DFT results

1. low-density a-InGaZnO4 (ρ = 4.75 g/cm³), Zn atom (bonded to 4 O; 3.40 Å from the defect) at an O vacancy (charge 0; the missing O was bonded to 3 In; nearest metals In at 1.7 Å, In at 1.9 Å, In at 2.0 Å, Zn at 3.1 Å and Zn at 3.4 Å): LAK on r²SCAN geometries (remark: such values missed their lab check; a learned potential made the glass) ⁶⁷Zn quadrupolar coupling constant C_Q -40.5 MHz
2. In-Zn-O in the amorphous phase (In:Zn at. ratio 1:3), Zn atom (bonded to 4 O; 2.45 Å from the defect) at an O vacancy holding one H (charge -1; as H on metal; the missing O was bonded to 1 In and 3 Zn; nearest metals Zn at 1.5 Å, Zn at 1.7 Å, Zn at 1.8 Å, Zn at 2.6 Å and Zn at 2.9 Å): r2SCAN meta-GGA (remark: such values missed their lab check; a learned potential made the glass; metals trap two of the electrons, and in HSE06 such forms are almost never as stable as charge +1) ⁶⁷Zn quadrupolar coupling constant C_Q 10.4 MHz, quadrupolar asymmetry 0.10
3. amorphous 5:1:6 indium-gallium-zinc oxide, Zn atom (bonded to 5 O; to 4 O without the defect; 3.39 Å from the defect) at interstitial H (charge +1; as a hydroxyl; nearest metals Zn at 2.5 Å, In at 2.6 Å, In at 2.7 Å, In at 3.1 Å and Ga at 3.2 Å): r2SCAN meta-GGA (remark: such values missed their lab check; a learned potential made the glass) ⁶⁷Zn quadrupolar coupling constant C_Q 13.3 MHz, quadrupolar asymmetry 0.85
4. amorphous In-Ga-Zn oxide (In:Ga:Zn = 2:1:1), Zn atom (bonded to 5 O; 2.59 Å from the defect) at interstitial H (charge +1; as a hydroxyl; nearest metals Zn at 2.4 Å, In at 2.6 Å, Zn at 2.6 Å, Ga at 2.7 Å and In at 2.8 Å): LAK on r²SCAN geometries (remark: such values missed their lab check; a learned potential made the glass; includes a lasting rearrangement of the glass) ⁶⁷Zn quadrupolar coupling constant C_Q 7.7 MHz